{"formula": "Y2AgS", "sg": "Cmcm, #63", "xc": "r²SCAN", "⟨V_Bader⟩(Y) [Å^3]": 16.8, "⟨V_Bader⟩(Ag) [Å^3]": 30.7, "⟨V_Bader⟩(S) [Å^3]": 28.1}
{"formula": "SrPtZn2Ga", "sg": "Imm2, #44", "xc": "r²SCAN", "ωp [eV]": 5.46, "square root of the mean-square Fermi velocity [×10⁵ m/s]": 7.82, "product of electrical resistivity ρ and carrier mean free path λ [×10⁻¹⁶ Ω m²]": 13.5, "min. plasma freq. [eV]": 4.63, "plasma frequency along the direction where it is highest [eV]": 5.98, "electrical resistivity times electron mean free path (ρ·λ) for transport along the best axis [×10⁻¹⁶ Ω m²]": 11.2}
{"formula": "Zr3TiN", "sg": "Pm-3m, #221", "xc": "r²SCAN", "lightness in the CIE L*a*b* color space": 76, "CIE a*": 0.00, "b* value": 2, "C*": 2}
{"formula": "AmSe2Br2", "sg": "C2/m, #12", "xc": "r2SCAN+rVV10", "net spin moment [Bohr magnetons per atom]": 1.26}
{"formula": "NaSb(SO4)2", "sg": "C2/m, #12", "xc": "r2SCAN shifted to the HSE06 gap", "n(589 nm) at 24° from the a axis": 1.78, "refractive index at 589 nm for light polarized along b": 1.81, "refractive index at 24° from [001] at a wavelength of 589 nm": 1.82}
{"formula": "Na2ScCrS4", "sg": "P2/m", "xc": "r²SCAN", "net spin moment [Bohr magnetons per atom]": 0.00}
{"formula": "La4Rh4O11", "sg": "Pm, #6", "xc": "r2SCAN shifted to the HSE06 gap", "theoretical absorption onset relative to the band gap [eV]": 0.04, "direct absorption onset at α = 10 μm⁻¹ [eV]": 0.53, "α_dir(589 nm) [per μm]": 36, "ideal PCE at 0.5 μm absorber thickness (direct transitions only) [%]": 13.6}
{"formula": "Ag2AuGe", "sg": "C2/c", "xc": "r²SCAN", "Ag 4d partial density of states at the Fermi level per eV per Ag atom": 0.051, "Au 5d partial density of states at the Fermi level per eV per Au atom": 0.091, "Ge 4s partial density of states at the Fermi level per eV per Ge atom": 0.068, "Ge 4p partial density of states at the Fermi level per eV per Ge atom": 0.52}
{"formula": "ZnMn3O7", "sg": "R-3", "xc": "r2SCAN+U+rVV10", "atomic volume [A^3/atom]": 10.5}
{"formula": "Sb2As", "sg": "C2/m, #12", "xc": "r2SCAN+rVV10", "incompressibility [GPa]": 44}
{"formula": "TiTa2S4", "sg": "C2/m, #12", "xc": "r²SCAN", "Ti-site Vzz [×10²¹ V/m²]": -1.96, "asymmetry parameter η of the Ti EFG tensor": 0.17, "magnitude of e²qQ/h at the Ti site [MHz]": 11.7, "position of the highest-frequency peak in the titanium NQR spectrum [MHz]": 2.50, "Ta-site Vzz [×10²¹ V/m²]": -5.69, "asymmetry parameter η of the Ta EFG tensor": 0.50}
{"formula": "Ti4Nb4Al", "sg": "Fmmm, #69", "xc": "r²SCAN", "elastic stiffness constant C11 [GPa]": 167, "elastic stiffness constant C12 [GPa]": 111, "elastic stiffness constant C13 [GPa]": 95.1, "elastic stiffness constant C22 [GPa]": 162, "elastic stiffness constant C23 [GPa]": 102, "elastic stiffness constant C33 [GPa]": 193}
{"formula": "Zr2Ta4C3P3", "sg": "C2/c, #15", "xc": "r²SCAN", "formation energy per atom [eV per atom]": -1.00}
{"formula": "FeGa2(PO4)3", "sg": "C2, #5", "xc": "r2SCAN+U", "incompressibility [GPa]": 36}
{"formula": "Zr6CoRh2", "sg": "Amm2, #38", "xc": "r²SCAN", "ωp [eV]": 2.56, "square root of the mean-square Fermi velocity [×10⁵ m/s]": 2.48, "product of electrical resistivity ρ and carrier mean free path λ [×10⁻¹⁶ Ω m²]": 20.4, "min. plasma freq. [eV]": 1.69, "plasma frequency along the direction where it is highest [eV]": 3.51, "electrical resistivity times electron mean free path (ρ·λ) for transport along the best axis [×10⁻¹⁶ Ω m²]": 12.1}
{"formula": "Mn2TiSe6", "sg": "C2/m, #12", "xc": "HSE", "theoretical minimum direct energy gap [eV]": 0.28}
{"formula": "Na2Y3(TeO3)4Cl3", "sg": "C2/c, #15", "xc": "r²SCAN", "B/G ratio": 1.95, "vl [km s⁻¹]": 4.27, "transverse sound velocity [km s⁻¹]": 2.35, "mean sound velocity vm [km s⁻¹]": 2.62, "Debye temperature TD [K]": 307, "κph,min [W m⁻¹ K⁻¹]": 0.77}
{"formula": "Ag5F8", "sg": "C2/m, #12", "xc": "r²SCAN", "elastic stiffness constant C44 [GPa]": 6.5, "elastic stiffness constant C55 [GPa]": 10.3, "elastic stiffness constant C66 [GPa]": 2.9, "elastic stiffness constant C15 [GPa]": -0.2, "elastic stiffness constant C25 [GPa]": 0.7, "elastic stiffness constant C35 [GPa]": 6.7}
{"formula": "Ba(OH)I·4H2O", "sg": "P-1, #2", "xc": "r2SCAN+rVV10", "shortest O–H bond length [Å]": 0.97, "shortest H–I bond length [Å]": 2.59, "shortest Ba–O bond length [Å]": 2.74}
{"formula": "Ba3PbO4", "sg": "C2/m, #12", "xc": "r2SCAN shifted to the HSE06 gap", "refractive index at 589 nm for light polarized along b": 2.17, "n (E ∥ a, λ = 589 nm)": 2.17, "index of refraction for c-polarized light (589 nm)": 2.20}
{"formula": "CdCl2-type NiI2", "sg": "R-3m, #166", "experiment": "optical gap = 1.25 eV (charge-transfer gap)", "xc": "HSE", "theoretical bandgap energy [eV]": 2.37}
{"formula": "SnP4O12", "sg": "Pbcn, #60", "xc": "r²SCAN", "effective mass of holes in the c direction [mₑ]": 8.7, "effective mass of holes in the a direction [mₑ]": 14, "b-axis hole effective mass [mₑ]": 33}
{"formula": "NbV2Ir", "sg": "Ama2, #40", "xc": "r²SCAN", "ωp [eV]": 3.89, "square root of the mean-square Fermi velocity [×10⁵ m/s]": 4.14, "product of electrical resistivity ρ and carrier mean free path λ [×10⁻¹⁶ Ω m²]": 14.0, "min. plasma freq. [eV]": 3.83, "plasma frequency along the direction where it is highest [eV]": 3.93, "electrical resistivity times electron mean free path (ρ·λ) for transport along the best axis [×10⁻¹⁶ Ω m²]": 13.8}
{"formula": "K3AlO3", "sg": "C2/m, #12", "xc": "r²SCAN", "r2SCAN band gap without spin-orbit coupling [eV]": 3.65}
{"formula": "TiFeCo2", "sg": "P4/mmm", "xc": "r²SCAN", "interband contribution to ε2 at 3 eV": 24, "interband contribution to ε2 at 5 eV": 6.8}
{"formula": "FrICl2", "sg": "R-3m, #166", "xc": "r2SCAN+rVV10 shifted to the HSE06 gap", "n(E ⊥ c) at 589 nm": 1.74, "index of refraction for c-polarized light (589 nm)": 2.47}
{"formula": "Ba2AgAu4Si3", "sg": "P-4m2, #115", "xc": "r²SCAN", "interband contribution to ε2 at 3 eV": 8.1, "interband contribution to ε2 at 5 eV": 6.0}
{"formula": "La3Rh4Ga2Si2", "sg": "Immm, #71", "xc": "r²SCAN", "per-atom electron population of the occupied Ga(4s) states": 1.1, "band center ε_4s − EF of occupied Ga states [eV]": -6.44, "per-atom electron population of the occupied Ga(4p) states": 2.1, "band center ε_4p − EF of occupied Ga states [eV]": -2.10, "per-atom electron population of the occupied Si(3p) states": 2.7, "band center ε_3p − EF of occupied Si states [eV]": -3.73}
{"formula": "Tl3Mg2ZnF9", "sg": "P-3m1, #164", "xc": "r²SCAN", "theoretical minimum direct energy gap [eV]": 4.58, "theoretical electronic band gap Eg with SOC included [eV]": 4.31}
{"formula": "Li2CdGe", "sg": "Fm-3m, #225", "xc": "r²SCAN", "⟨V_Bader⟩(Li) [Å^3]": 3.5, "⟨V_Bader⟩(Cd) [Å^3]": 26.1, "⟨V_Bader⟩(Ge) [Å^3]": 32.0}
{"formula": "K2HgMnCl6", "sg": "P-1", "xc": "r2SCAN+U+rVV10", "average manganese spin moment with its induced spin polarisation included [μB]": 5}
{"formula": "CuInGa", "sg": "P42/mmc", "xc": "r²SCAN", "formation energy per atom [eV per atom]": -0.04}